Formula, Space group, Case, Functional, Remark, Result
TaN, "P-62m, No. 189", "Be solute, chemical potentials bounded by the elemental phases or spontaneous vacancy formation, competing compounds not considered", DFT-r2SCAN, not checked against measurements; may not be converged with the cell's size; this route is in doubt, "activation energy for interstitial diffusion at equilibrium under Ta-rich conditions, referenced to the most stable site 3.80 eV; activation energy for interstitial diffusion at equilibrium under N-rich conditions, referenced to the most stable site 6.50 eV"
β-Si3N4, "P63/m, No. 176", "Ge_Si–Hf_Si complex, N↑ − N↓ equivalent to 1 μB at q = -1 and 0 μB at q = -2, higher-lying local minimum at q = -1", DD-r2SCAN, it has rearranged away from the named sites; one charge is never the lowest (negative U); one vibration describes it poorly; such values missed their lab check, "Huang–Rhys factor in charge state -1, starting from the geometry of charge state -2 63; effective harmonic phonon energy of the q = -1 potential energy curve in the -1/-2 configuration coordinate diagram 22 meV; Huang–Rhys factor in charge state -2, starting from the geometry of charge state -1 68; effective harmonic phonon energy of the q = -2 potential energy curve in the -1/-2 configuration coordinate diagram 18 meV; emission linewidth at 0 K for electron capture by the -1 charge state 0.41 eV; FWHM at 0 K of the luminescence from hole capture by a centre of charge -2 0.40 eV"
the reaction IrF6* → IrF5* + F* on Si-terminated IrSi(011) (axes b < a < c) precovered with 7.6 Si per nm², -, 1.57 nm² cell, harmonic transition-state theory on rev-vdW-DF2, "this method missed its lab check on clean surfaces' barriers; the surface itself rearranges; may be too fast, as any rise to the separated fragments isn't counted; further bonds break past the saddle", log10 of the probability of reaction per surface impingement from the gas at 300 °C 0.0
substitutional F on the O site in amorphous Ga-Zn-O (Ga:Zn = 1:1), -, "on a host O site, original nearest neighbours Ga (1.83 Å), Ga (1.84 Å) and Zn (1.98 Å)", HISS, a learned potential made the glass; not checked against measurements; one site in one model; one of its charges may have a lower form; includes a lasting rearrangement of the glass, (+/-) thermodynamic transition level below the conduction band edge 0.16 eV
"transition state 2 of the aqueous-phase Ge(SiH3)(OH)2-SiH3 + HF reaction (Ge–Si scission, cluster model of SiGe)", -, "4 further explicit waters, etchant at 1 mol/L, direct path with no adduct; at this point: 2 H transfers", ωB97M-V/SMD//B3LYP-D4, -, IAO partial charge of the central Ge 1.38 e; charge of the departing Si atom in the intrinsic atomic orbital basis -0.05 e
ordered ZnSe0.25S0.75, "P-43m, No. 215", "Pd_Zn defect, ordered alloy", DD-RSH-CAM, -, FWHM at 300 K of the luminescence from hole capture by a centre of charge -1 0.32 eV
clean TiN(100), -, "Ta atom (bonded to 5 F, and to N of the surface) of intact adsorbed TaF5, surface coverage 0.86 nm⁻²", r2SCAN on r2SCAN+rVV10 geometries, -, "ground-state q_Bader(Ta) 2.86 e; Bader charge on Ta in the core-hole state, including the charge of the hole 2.45 e; change in adsorbate Bader electron population from the ground state to the core-hole state (overestimates electron transfer) 1.27"
wurtzite AlN, "P63mc, No. 186", "Si_Al–N_i complex, charge +1, spin 1/2, about Cs symmetry, nucleus: Al with 4 N at 1.87 to 1.88 Å, 3.7 Å from the atom with the most spin, mean of 2 alike", r2SCAN on HSE06 geometries, -, ²⁷Al quadrupolar coupling constant 2.42 MHz; Voronoi spin population of the atom 0.001 electrons
wurtzite GaN, -, "Ir_Ga defect, q = -1, S = 3/2, approximately C_3v symmetry", DFT-HSE06, -, integrated spin density summed over all Ga sites 0.19 electrons; integrated spin density summed over all Ir sites 2.01 electrons; integrated spin density summed over all N sites 0.80 electrons
4H-SiC, P63mc, "S on C's site, 4H polytype, charge +1, spin 1/2, on the hexagonal site of C, about Cs symmetry, nucleus: Si with 4 C at 1.87 to 1.89 Å, 3.12 Å from the atom with the most spin, mean of 2 alike", DFT-HSE06, "rough, as it's sensitive to the k-mesh; the isotropic part lacks core polarization", ²⁹Si principal hyperfine coupling constant (smallest in magnitude) -18.5 MHz; median-magnitude eigenvalue of A(²⁹Si) -18.7 MHz; ²⁹Si HF tensor principal value A_ii (largest in magnitude) -22.7 MHz
Ru, "P63/mmc, No. 194", "(0001) cleavage through a layer of substitutional Co on Ru sites, cobalt sheet concentration 3.95/nm², equivalent to 1 in every 4 primitive planar cells, neutral supercell, split at an interlayer distance of 2.13 Å", DFT-r2SCAN, this method missed its lab check, "change in relaxed ideal work of fracture per Co atom (energy at the new surface minus that in the bulk, negative if embrittling) -0.45 eV; relative change in relaxed work of separation with respect to the pure crystal -5.0 %"
ordered Ga0.25Al0.75P, "P-43m, No. 215", "Pb_Al defect, ordered alloy", DD-RSH-CAM, a lower state may be missing; a further charge may be stable; this method missed its lab check, "maximum stable charge state, q_max 1 e"
ZrPbO3, "Pbam, No. 55", Co_i defect, r2SCAN with HSE06 band edges, a lower state may be missing; less sure for a partly filled d or f shell; an unsure finite-size correction; a charge may not be stable; the host's gap is unsure, (5+/4+) thermodynamic transition level above the valence band edge 0.47 eV; (5+/4+) thermodynamic transition level below the conduction band edge 3.38 eV
Ti substituting for Sc at the coincidence interface of Al3Sc(111) with Ti(0001), -, "solute coverage 1 atom per 0.87 nm², 1:4 coincidence cell, 0° rotation, Ti strained -1.6% and -1.6%", DFT-PBEsol, "the same calculation in r2SCAN missed its lab check; an idealized interface, with no sites tried inside the Ti; the conductor would break within itself first", "Rice-Wang embrittlement energy per solute atom, signed negative for embrittlers and positive for cohesion enhancers, solute ending up on the Ti fracture surface 3.25 eV"
gas-phase dissociative ionization e⁻ + NbF4(OtBu) → NbF3(OtBu) + F⁺ + 2 e⁻, -, -, B2GP-PLYP-D3(BJ)//ωB97X-D3(BJ), not checked against measurements, minimum energy thermochemically required for the reaction at 0 K 22.83 eV
amorphous In-Ga-Zn oxide (In:Ga:Zn = 2:1:2), -, "O atom (neighbours Ga at 1.86 Å (which has 4 O), Zn at 2.08 Å (4 O), In at 2.22 Å (4 O), In at 2.31 Å (6 O); 4.06 Å from the defect) at an O vacancy holding one H (charge 0; as H on metal; the missing O was bonded to 1 In and 3 Zn; nearest metals Zn at 1.8 Å, Zn at 2.3 Å, Zn at 2.3 Å, In at 3.1 Å and Zn at 3.6 Å)", LAK on r2SCAN geometries, not checked against measurements; a learned potential made the glass; this form is never the stable one in HSE06, one-third of the trace of the ¹⁷O hyperfine tensor -39.9 MHz; ¹⁷O HFC tensor principal value of least magnitude -29.9 MHz; intermediate-magnitude principal value of the ¹⁷O hyperfine tensor -30.1 MHz; largest-magnitude principal component of the oxygen-17 hyperfine interaction -59.7 MHz